{"compound": "Al3B2As5", "space_group": "Imm2", "system": "-3% biaxial strain in the (100) plane", "method": "DFT (PBEsol)", "calculated VBM–CBM gap [eV]": 0.45}
{"compound": "Y2ScInN4", "space_group": "P4mm", "system": "+2% biaxial strain in the (001) plane", "method": "hybrid DFT (HSE06)", "calculated lowest direct band-gap energy E_dir [eV]": 1.494}